Simulation summary

crystal  case  theory  remark  free energy of the product complex with respect to the isolated reactants at 25 °C [kJ/mol]
Si–Si bond scission by OH⁻ in water for the silicon model cluster Si(OH)<sub>3</sub>–SiH<sub>2</sub>F  3 further explicit waters, etchant at 1 mol/L, associative path  r2SCAN-D4/SMD//B3LYP-D4  this method missed its lab check  -132.6
the aqueous cleavage of the In-O bond of [In(OH)3-OSi(OH)3]⁻ (a cluster model of a silicate of In) by HF  3 further explicit waters, etchant at 1 mol/L, a path on which the metal first binds the new group  ωB97M-V/C-PCM//B3LYP-D4  this method missed its lab check; includes the metal's uptake of water; the metal may hold too few waters; forms with a further bridge, which can be much lower, were left out  -39.4
the aqueous cleavage of the Mo-O bond of MoO2(OH)-OMoO2OH (a cluster model of MoO3) by HF  6 further explicit waters, etchant at 1 mol/L, a path on which the metal first binds the new group  ωB97M-V/SMD//B3LYP-D4  this method missed its lab check; includes the metal's uptake of water; the metal may hold too few waters; forms with a further bridge, which can be much lower, were left out  0.1
aqueous-phase hydrolysis of the Si-O linkage by water in the SiF<sub>3</sub>-OSiF<sub>3</sub> cluster representing SiO<sub>2</sub>  3 further explicit waters, in pure water, associative path  r2SCAN-D4/SMD//B3LYP-D4  this method missed its lab check  -10.8
the aqueous cleavage of the W-O bond of WO2(OH)-OWO2OH (a cluster model of WO3) by OH⁻  3 further explicit waters, etchant at 1 mol/L, hydrolysis  DLPNO-CCSD(T)/CBS//B3LYP-D4 plus ωB97M-V/SMD solvation  this method missed its lab check; includes the metal's uptake of water; the metal may hold too few waters; forms with a further bridge, which can be much lower, were left out  -89.1
aqueous cleavage of the Si-Ge bond of Si(OH)2-Ge on an edge of a ten-atom cage cut from silicon and capped with H, as on a (100) face, with Si elsewhere (a cluster model of SiGe) by F⁻  3 further explicit waters, etchant at 1 mol/L, associative path  PBE0-D3(BJ)/SMD//B3LYP-D4  this method missed its lab check  -31.8
aqueous-phase hydrolysis of the Sc-N linkage by water in the Sc(OH)<sub>2</sub>(H<sub>2</sub>O)-NHSc(OH)<sub>2</sub>(H<sub>2</sub>O) cluster representing ScN  3 further explicit waters, in pure water, hydrolysis  LC-ωPBE-D3(BJ)/SMD//B3LYP-D4  this method missed its lab check; includes the metal's uptake of water; the metal may hold too few waters; forms with a further bridge, which can be much lower, were left out  -120.9
the aqueous cleavage of the Si-O bond of Si(OH)2F-OSi(OH)3 (a cluster model of SiO2) by H3PO4 with H3O⁺  3 further explicit waters, etchant at 1 mol/L, its parts already together, associative path  ωB97M-V/SMD//B3LYP-D4  this method missed its lab check  36.2
HF<sub>2</sub>⁻-induced rupture of the Ge–Ge bond in the model germanium cluster GeH(OH)<sub>2</sub>-GeH<sub>3</sub> in water with NH<sub>4</sub>⁺ present  3 further explicit waters, etchant at 1 mol/L, its parts already together, associative path  LC-ωPBE-D3(BJ)/SMD//B3LYP-D4  this method missed its lab check  -1.7
Si-O bond hydrolysis of Si(OH)<sub>3</sub>-OH with NH<sub>3</sub> assistance in aqueous medium  3 further explicit waters, etchant at 1 mol/L, associative path  ωB97M-V/SMD//B3LYP-D4  this method missed its lab check  26.9
aqueous-phase scission of the tantalum–oxygen bond in TaO(OH)<sub>2</sub>-OTaO(OH)<sub>2</sub> (a molecular model for Ta<sub>2</sub>O<sub>5</sub>) by HF  6 further explicit waters, etchant at 1 mol/L, a path on which the metal first binds the new group  ωB97M-V/C-PCM//B3LYP-D4  this method missed its lab check; includes the metal's uptake of water; the metal may hold too few waters; forms with a further bridge, which can be much lower, were left out  -144.0
aqueous-phase Si–C scission by NH<sub>2</sub>O⁻ in the Si(OH)<sub>2</sub>F-CH<sub>2</sub>SiH<sub>3</sub> cluster model of SiC or SiCO  3 further explicit waters, etchant at 1 mol/L, associative path  LC-ωPBE-D3(BJ)/SMD//B3LYP-D4  this method missed its lab check  -95.9